DFT results

Calculations on Ga on N's site in wurtzite GaN (P63mc) (in its lowest form at each charge) with HSE06 (remark: not checked against measurements) yield a lowest principal value of the elastic dipole tensor for q = -1, E_F = E_VBM (positive = expansive) of 18.5 eV, an intermediate principal component of the defect elastic dipole in charge state -1, Fermi energy at the valence-band maximum, positive for a defect that expands the host of 25.7 eV and a P_1 in the -1 charge state for E_F = E_v (elastic dipole principal values ordered P_1 ≥ P_2 ≥ P_3, positive for dilatation of the crystal) of 30.0 eV.

Calculations on interstitial Ir in monoclinic HfO2 (P21/c) (in its lowest form at each charge) with r²SCAN (remark: the supercell may bias an open shell's anisotropy; not checked against measurements) yield a lowest principal value of the elastic dipole tensor for q = +2, E_F = E_VBM (positive = expansive) of 4.9 eV, an intermediate principal component of the defect elastic dipole in charge state +2, Fermi energy at the valence-band maximum, positive for a defect that expands the host of 14.8 eV and a P_1 in the +2 charge state for E_F = E_v (elastic dipole principal values ordered P_1 ≥ P_2 ≥ P_3, positive for dilatation of the crystal) of 19.2 eV.

With HSE06, we obtain for a sulfur atom occupying a nitrogen lattice site (S(N)) in beta-silicon nitride (most favourable atomic arrangement for each defect charge) (remark: not checked against measurements) a lowest principal value of the elastic dipole tensor for q = +1, E_F = E_VBM (positive = expansive) of 9.9 eV, an intermediate principal component of the defect elastic dipole in charge state +1, Fermi energy at the valence-band maximum, positive for a defect that expands the host of 22.5 eV and a P_1 in the +1 charge state for E_F = E_v (elastic dipole principal values ordered P_1 ≥ P_2 ≥ P_3, positive for dilatation of the crystal) of 22.5 eV.

With r²SCAN, we obtain for As on Ga's site in β-Ga2O3 (C2/m) (in its lowest form at each charge) (remark: not checked against measurements) a lowest principal value of the force dipole tensor at defect charge q = 0 (positive when it dilates the crystal) of 7.9 eV, a middle principal value of the elastic dipole tensor P_ij at q = 0 (positive = expands the crystal) of 10.6 eV and an elastic dipole tensor, max. principal value (q = 0, > 0 for expansion) of 12.1 eV.

Calculations on C on O's site next to N on O's site in bixbyite In2O3 (Ia-3) (in its lowest form at each charge) with r²SCAN (remark: not checked against measurements) yield a lowest principal value of the elastic dipole tensor for q = +3, E_F = E_VBM (positive = expansive) of 13.1 eV, an intermediate principal component of the defect elastic dipole in charge state +3, Fermi energy at the valence-band maximum, positive for a defect that expands the host of 14.2 eV and a P_1 in the +3 charge state for E_F = E_v (elastic dipole principal values ordered P_1 ≥ P_2 ≥ P_3, positive for dilatation of the crystal) of 16.4 eV.

Calculations on P on O's site in alpha-quartz SiO2 (P3221) (in its lowest form at each charge) with r²SCAN (remark: not checked against measurements) yield a lowest principal value of the elastic dipole tensor for q = -1, E_F = E_VBM (positive = expansive) of 2.5 eV, an intermediate principal component of the defect elastic dipole in charge state -1, Fermi energy at the valence-band maximum, positive for a defect that expands the host of 5.5 eV and a P_1 in the -1 charge state for E_F = E_v (elastic dipole principal values ordered P_1 ≥ P_2 ≥ P_3, positive for dilatation of the crystal) of 12.5 eV.

With DD-r2SCAN, we obtain for a hafnium atom occupying an aluminum lattice site (Hf(Al)) in θ-alumina (C2/m) (most favourable atomic arrangement for each defect charge) (remark: the supercell may bias an open shell's anisotropy; not checked against measurements) a lowest principal value of the force dipole tensor at defect charge q = 0 (positive when it dilates the crystal) of 10.8 eV, a middle principal value of the elastic dipole tensor P_ij at q = 0 (positive = expands the crystal) of 16.4 eV and an elastic dipole tensor, max. principal value (q = 0, > 0 for expansion) of 20.9 eV.

Calculations on Ti on Co's site next to a vacancy of Co in fluorite-type CoSi2 (Fm-3m) (in the lowest form on its migration path) with r²SCAN (remark: not checked against measurements) yield a lowest eigenvalue of the elastic dipole tensor (positive for lattice expansion) of 4.6 eV, an intermediate eigenvalue of the elastic dipole tensor (positive for lattice expansion) of 6.8 eV and a P_1 (elastic dipole principal values ordered P_1 ≥ P_2 ≥ P_3, positive for dilatation of the crystal) of 7.2 eV.

With r²SCAN, we obtain for a boron atom occupying a carbon lattice site (B(C)) in 4H-silicon carbide (P6_3mc) (most favourable atomic arrangement for each defect charge) (remark: not checked against measurements) a lowest principal value of the elastic dipole tensor for q = +1, E_F = E_VBM (positive = expansive) of 5.2 eV, an intermediate principal component of the defect elastic dipole in charge state +1, Fermi energy at the valence-band maximum, positive for a defect that expands the host of 5.2 eV and a P_1 in the +1 charge state for E_F = E_v (elastic dipole principal values ordered P_1 ≥ P_2 ≥ P_3, positive for dilatation of the crystal) of 9.9 eV.

Calculations on N on As's site next to interstitial H in zinc-blende GaAs (F-43m) (in its lowest form at each charge) with HSE06 yield a lowest principal value of the force dipole tensor at defect charge q = 0 (positive when it dilates the crystal) of -9.7 eV, a middle principal value of the elastic dipole tensor P_ij at q = 0 (positive = expands the crystal) of -9.7 eV and an elastic dipole tensor, max. principal value (q = 0, > 0 for expansion) of 4.1 eV.

Calculations on Mg on Zr's site next to a vacancy of O in monoclinic ZrO2 (P21/c) (in its lowest form at each charge) with r²SCAN (remark: not checked against measurements) yield a lowest principal value of the force dipole tensor at defect charge q = 0 (positive when it dilates the crystal) of -7.7 eV, a middle principal value of the elastic dipole tensor P_ij at q = 0 (positive = expands the crystal) of -1.4 eV and an elastic dipole tensor, max. principal value (q = 0, > 0 for expansion) of 0.9 eV.

With DD-r2SCAN, we obtain for the nitrogen–vacancy complex (N(O)–V(O)) in hexagonal lanthanum oxide (most favourable atomic arrangement for each defect charge) (remark: not checked against measurements) a lowest principal value of the elastic dipole tensor for q = +1, E_F = E_VBM (positive = expansive) of 0.1 eV, an intermediate principal component of the defect elastic dipole in charge state +1, Fermi energy at the valence-band maximum, positive for a defect that expands the host of 1.9 eV and a P_1 in the +1 charge state for E_F = E_v (elastic dipole principal values ordered P_1 ≥ P_2 ≥ P_3, positive for dilatation of the crystal) of 4.1 eV.

Calculations on the copper–vacancy complex (Cu(Mo)–V(Mo)) in body-centered cubic molybdenum (at the lowest point of the migration energy curve) with RPBE (remark: the same calculation in PBEsol missed its lab check) yield a lowest eigenvalue of the elastic dipole tensor (positive for lattice expansion) of -13.7 eV, an intermediate eigenvalue of the elastic dipole tensor (positive for lattice expansion) of -12.5 eV and a P_1 (elastic dipole principal values ordered P_1 ≥ P_2 ≥ P_3, positive for dilatation of the crystal) of -12.5 eV.

With DD-r2SCAN, we obtain for ruthenium in an interstitial position (Ru(i)) in zinc-blende indium phosphide (at the lowest point of the migration energy curve) (remark: a rival form or path lies close; the same calculation in r2SCAN missed its lab check) a lowest principal value of the force dipole tensor at defect charge q = 0 (positive when it dilates the crystal) of 3.0 eV, a middle principal value of the elastic dipole tensor P_ij at q = 0 (positive = expands the crystal) of 3.0 eV and an elastic dipole tensor, max. principal value (q = 0, > 0 for expansion) of 9.9 eV.

With GGA-PBEsol, we obtain for a carbon atom occupying a silicon lattice site (C(Si)) in B20 cobalt monosilicide (remark: not checked against measurements) a lowest eigenvalue of the elastic dipole tensor (positive for lattice expansion) of -11.9 eV, an intermediate eigenvalue of the elastic dipole tensor (positive for lattice expansion) of -2.0 eV and a P_1 (elastic dipole principal values ordered P_1 ≥ P_2 ≥ P_3, positive for dilatation of the crystal) of -2.0 eV.

Calculations on interstitial Na in wurtzite ZnO (P63mc) (in the lowest form on its migration path) with HSE06 (remark: a rival form or path lies close; not checked against measurements) yield a lowest principal value of the elastic dipole tensor for q = +1, E_F = E_VBM (positive = expansive) of 7.0 eV, an intermediate principal component of the defect elastic dipole in charge state +1, Fermi energy at the valence-band maximum, positive for a defect that expands the host of 11.0 eV and a P_1 in the +1 charge state for E_F = E_v (elastic dipole principal values ordered P_1 ≥ P_2 ≥ P_3, positive for dilatation of the crystal) of 11.0 eV.

Calculations on a carbon atom occupying a nitrogen lattice site (C(N)) in wurtzite aluminum nitride (most favourable atomic arrangement for each defect charge) with DD-r2SCAN (remark: not checked against measurements) yield a lowest principal value of the force dipole tensor at defect charge q = 0 (positive when it dilates the crystal) of 1.0 eV, a middle principal value of the elastic dipole tensor P_ij at q = 0 (positive = expands the crystal) of 7.8 eV and an elastic dipole tensor, max. principal value (q = 0, > 0 for expansion) of 7.8 eV.

With HSEsol, we obtain for Ga on Zn's site next to Zn on Ga's site in InGaZnO4 (P2/m) (with its cations ordered, in its lowest form at each charge) (remark: the supercell may bias an open shell's anisotropy; not checked against measurements) a lowest principal value of the elastic dipole tensor for q = +1, E_F = E_VBM (positive = expansive) of 0.2 eV, an intermediate principal component of the defect elastic dipole in charge state +1, Fermi energy at the valence-band maximum, positive for a defect that expands the host of 0.5 eV and a P_1 in the +1 charge state for E_F = E_v (elastic dipole principal values ordered P_1 ≥ P_2 ≥ P_3, positive for dilatation of the crystal) of 5.6 eV.

Calculations on the tungsten–hydrogen complex (W(Hf)–H(i)) in ordered Hf0.5Zr0.5O2 (Pc) (ordered alloy, lowest-energy configuration for each charge state) with HSE06 (remark: the supercell may bias an open shell's anisotropy; not checked against measurements) yield a lowest principal value of the elastic dipole tensor for q = -1, E_F = E_VBM (positive = expansive) of -1.9 eV, an intermediate principal component of the defect elastic dipole in charge state -1, Fermi energy at the valence-band maximum, positive for a defect that expands the host of 2.9 eV and a P_1 in the -1 charge state for E_F = E_v (elastic dipole principal values ordered P_1 ≥ P_2 ≥ P_3, positive for dilatation of the crystal) of 12.1 eV.

With GGA-PBEsol, we obtain for Cr on Ni's site next to a vacancy of Ni in MnP-type NiSi (Pnma) (in the lowest form on its migration path) (remark: a rival form or path lies close; not checked against measurements) a lowest eigenvalue of the elastic dipole tensor (positive for lattice expansion) of -6.3 eV, an intermediate eigenvalue of the elastic dipole tensor (positive for lattice expansion) of -2.4 eV and a P_1 (elastic dipole principal values ordered P_1 ≥ P_2 ≥ P_3, positive for dilatation of the crystal) of -0.1 eV.

Calculations on the aluminum–aluminum complex (Al(Si)–Al(Si)) in diamond cubic silicon (Fd-3m) (most favourable atomic arrangement for each defect charge) with r²SCAN yield a lowest principal value of the force dipole tensor at defect charge q = 0 (positive when it dilates the crystal) of -1.9 eV, a middle principal value of the elastic dipole tensor P_ij at q = 0 (positive = expands the crystal) of 11.6 eV and an elastic dipole tensor, max. principal value (q = 0, > 0 for expansion) of 11.6 eV.

With RPBE, we obtain for the aluminum–vacancy complex (Al(Nb)–V(Nb)) in Nb (niobium) (Im-3m) (at the lowest point of the migration energy curve) (remark: a rival form or path lies close; the same calculation in PBEsol missed its lab check) a lowest eigenvalue of the elastic dipole tensor (positive for lattice expansion) of -11.8 eV, an intermediate eigenvalue of the elastic dipole tensor (positive for lattice expansion) of -11.8 eV and a P_1 (elastic dipole principal values ordered P_1 ≥ P_2 ≥ P_3, positive for dilatation of the crystal) of -8.7 eV.

With RPBE, we obtain for the cobalt–vacancy complex (Co(Rh)–V(Rh)) in face-centered cubic rhodium (at the lowest point of the migration energy curve) (remark: the same calculation in PBEsol missed its lab check) a lowest eigenvalue of the elastic dipole tensor (positive for lattice expansion) of -10.8 eV, an intermediate eigenvalue of the elastic dipole tensor (positive for lattice expansion) of -10.4 eV and a P_1 (elastic dipole principal values ordered P_1 ≥ P_2 ≥ P_3, positive for dilatation of the crystal) of -9.6 eV.

With r²SCAN, we obtain for Nb on Al's site next to a vacancy of Al in Al (Fm-3m) (in the lowest form on its migration path) (remark: the same calculation in PBEsol missed its lab check) a lowest eigenvalue of the elastic dipole tensor (positive for lattice expansion) of -3.0 eV, an intermediate eigenvalue of the elastic dipole tensor (positive for lattice expansion) of -0.3 eV and a P_1 (elastic dipole principal values ordered P_1 ≥ P_2 ≥ P_3, positive for dilatation of the crystal) of -0.3 eV.

With GGA-PBEsol, we obtain for Al on Cu's site next to a vacancy of Cu in Cu (Fm-3m) (in the lowest form on its migration path) (remark: a rival form or path lies close; this method missed its lab check) a lowest eigenvalue of the elastic dipole tensor (positive for lattice expansion) of -2.1 eV, an intermediate eigenvalue of the elastic dipole tensor (positive for lattice expansion) of -1.7 eV and a P_1 (elastic dipole principal values ordered P_1 ≥ P_2 ≥ P_3, positive for dilatation of the crystal) of -1.0 eV.

With GGA-PBEsol, we obtain for N on O's site next to a vacancy of O in wurtzite BeO (P63mc) (in the lowest form on its migration path) (remark: a rival form or path lies close; not checked against measurements) a lowest principal value of the elastic dipole tensor for q = +1, E_F = E_VBM (positive = expansive) of 7.4 eV, an intermediate principal component of the defect elastic dipole in charge state +1, Fermi energy at the valence-band maximum, positive for a defect that expands the host of 7.6 eV and a P_1 in the +1 charge state for E_F = E_v (elastic dipole principal values ordered P_1 ≥ P_2 ≥ P_3, positive for dilatation of the crystal) of 12.3 eV.

With r²SCAN, we obtain for O on C's site next to O on C's site in C (Fd-3m) (in its lowest form at each charge) a lowest principal value of the elastic dipole tensor for q = +2, E_F = E_VBM (positive = expansive) of -0.9 eV, an intermediate principal component of the defect elastic dipole in charge state +2, Fermi energy at the valence-band maximum, positive for a defect that expands the host of -0.9 eV and a P_1 in the +2 charge state for E_F = E_v (elastic dipole principal values ordered P_1 ≥ P_2 ≥ P_3, positive for dilatation of the crystal) of 27.3 eV.

Calculations on the aluminum–vacancy complex (Al(Ti)–V(O)) in anatase (titanium dioxide) (most favourable atomic arrangement for each defect charge) with DD-r2SCAN (remark: the supercell may bias an open shell's anisotropy; not checked against measurements) yield a lowest principal value of the elastic dipole tensor for q = +2, E_F = E_VBM (positive = expansive) of 0.5 eV, an intermediate principal component of the defect elastic dipole in charge state +2, Fermi energy at the valence-band maximum, positive for a defect that expands the host of 7.7 eV and a P_1 in the +2 charge state for E_F = E_v (elastic dipole principal values ordered P_1 ≥ P_2 ≥ P_3, positive for dilatation of the crystal) of 10.0 eV.

With HSE06, we obtain for aluminum in an interstitial position (Al(i)) in sinoite (disilicon dinitride oxide) (at the lowest point of the migration energy curve) (remark: not checked against measurements) a lowest principal value of the elastic dipole tensor for q = +1, E_F = E_VBM (positive = expansive) of 4.6 eV, an intermediate principal component of the defect elastic dipole in charge state +1, Fermi energy at the valence-band maximum, positive for a defect that expands the host of 10.5 eV and a P_1 in the +1 charge state for E_F = E_v (elastic dipole principal values ordered P_1 ≥ P_2 ≥ P_3, positive for dilatation of the crystal) of 10.9 eV.

Calculations on a cadmium atom occupying a magnesium lattice site (Cd(Mg)) in B1 magnesium oxide (most favourable atomic arrangement for each defect charge) with DD-r2SCAN (remark: the supercell may bias an open shell's anisotropy; not checked against measurements) yield a lowest principal value of the elastic dipole tensor for q = +1, E_F = E_VBM (positive = expansive) of 7.5 eV, an intermediate principal component of the defect elastic dipole in charge state +1, Fermi energy at the valence-band maximum, positive for a defect that expands the host of 7.5 eV and a P_1 in the +1 charge state for E_F = E_v (elastic dipole principal values ordered P_1 ≥ P_2 ≥ P_3, positive for dilatation of the crystal) of 12.3 eV.

Calculations on the silicon–vacancy complex (Si(In)–V(Ga)) in CuAu-type In0.5Ga0.5As (ordered alloy, lowest-energy configuration for each charge state) with HSE06 (remark: not checked against measurements) yield a lowest principal value of the elastic dipole tensor for q = -1, E_F = E_VBM (positive = expansive) of -15.3 eV, an intermediate principal component of the defect elastic dipole in charge state -1, Fermi energy at the valence-band maximum, positive for a defect that expands the host of -10.6 eV and a P_1 in the -1 charge state for E_F = E_v (elastic dipole principal values ordered P_1 ≥ P_2 ≥ P_3, positive for dilatation of the crystal) of -7.5 eV.

Calculations on hydrogen in an interstitial position (H(i)) in B3 aluminum arsenide (at the lowest point of the migration energy curve) with GGA-PBEsol (remark: not checked against measurements) yield a lowest principal value of the elastic dipole tensor for q = +1, E_F = E_VBM (positive = expansive) of 4.0 eV, an intermediate principal component of the defect elastic dipole in charge state +1, Fermi energy at the valence-band maximum, positive for a defect that expands the host of 4.0 eV and a P_1 in the +1 charge state for E_F = E_v (elastic dipole principal values ordered P_1 ≥ P_2 ≥ P_3, positive for dilatation of the crystal) of 6.7 eV.